Computed values

PBE0-D3(BJ) run on gaseous Cr(Me-amd)3, Me-amd: N,N'-dimethylacetamidinato finished: shortest Cr-N distance (centre to ligand) = 2.035 Å, longest Cr-N distance (centre to ligand) = 2.038 Å, intrinsic atomic orbital charge on the central Cr = 1.35 e, Bader charge on the central Cr = 1.78 e
PBE0-D3(BJ) run on gaseous Cr(guan)3, guan: N,N'-diisopropyl-2-dimethylamidoguanidinato finished: shortest Cr-N distance (centre to ligand) = 2.039 Å, longest Cr-N distance (centre to ligand) = 2.086 Å, intrinsic atomic orbital charge on the central Cr = 1.35 e, Bader charge on the central Cr = 1.76 e